Simulation summary

## Ti4GaC2 (space group Cmcm), (001) surface plane, top layer TiGa, then Ti
r²SCAN results
work function: 4.13 eV

## B3 beryllium sulphide, v_Be^{0}, Be-rich
r²SCAN results
unrelaxed formation energy: 5.33 eV
change of net moment: 2 μB

## La5Cu5O13 (space group P4/m), (100) surface plane, top layer O, then CuO and, on the other side, top layer O, then La
r²SCAN results
mean surface energy: 1.18 J/m²
mean tensile surface stress averaged over directions: 0.7 N/m

## YIn3S6 (space group P21/m), In on S's site, site 2e at 0.1 0.25 0.45
HSE results
remark: further charges may be stable; From another starting structure this defect rearranged the whole cell, so a lower form exists, its energies are upper limits, and its levels may be wrong
transition level above valence band (+3/+1): 1.48 eV
transition level below conduction band (+3/+1): 0.49 eV
transition level above valence band (+1/0): 1.60 eV
transition level below conduction band (+1/0): 0.37 eV
transition level above valence band (0/-1): 1.67 eV
transition level below conduction band (0/-1): 0.31 eV

## barium manganese niobate (space group P-3m1), (01-12) surface plane, top layer half a layer of O, then BaNbO, from the bulk band edges
r2SCAN+U results
electron affinity: 2.36 eV

## C54 titanium disilicide, dilute-limit Mo incorporation
r²SCAN results
remark: it replaces Ti
heat of solution at saturation: -0.04 eV
change of volume: -2.9 Å³ per solute atom

## B0.733Ni0.267As (space group F-43m), random-alloy phase
r²SCAN results
formation energy: 0.01 eV/atom

## Fe2(SeO4)3 (space group P21/c), (010) surface, ending in O (out of Se2O3) over 2 O, O, half a plane of Se, O, Se2O2 (out of Se2O3), O, 2 O, 2 Fe, O, 2 O, O, 2 Fe, 2 O, O, Se2O3, O, 2 O, O and 2 Se
r2SCAN+U results
filled surface states above valence top: 1.46 eV
tensile surface stress averaged over directions: 0.2 N/m

## KCd4As3 (space group R-3m), (10-11) surface plane, top layer half a layer of K, then Cd
r2SCAN+rVV10 results
tensile surface stress averaged over directions: 0.0 N/m

## BiTaO4 (space group Pnna), Ta vacancy
r2SCAN with HSE06 band edges results
unpaired electrons (charge -5): 0.00

## gadolinium orthoaluminate perovskite (space group Pnma), (010) surface plane, top layer half a layer of GdO, then O, from the bulk band edges
HSE results
electron affinity: -1.79 eV

## MoBe12 (space group I4/mmm), (101) surface plane, top layer half a layer of Be, then MoBe4
r²SCAN results
work function: 4.69 eV